r2SCAN+rVV10 predicts that NH3 adsorbed on GaAs(100)-(2×2), ending in As-S pairs (coverage 0.78 per nm², intact) has a shortest N_ads–As_surf bond distance of 2.35 Å, a min. d(H···S), H-bond with the adsorbed molecule's N-H as the donor of 2.58 Å and a largest change in d(N–H) from the free to the adsorbed molecule of 0.003 Å.